| Compound | Case | Method | Remark | Binding energy to the surface (negative if bound) [eV] |
|---|---|---|---|---|
| EtSH adsorbed on bare α-quartz SiO2(0001), closed by siloxane bridges | coverage 0.70 per nm², intact | ωB97M-V//r2SCAN+rVV10 | not checked against measurements | -0.33 |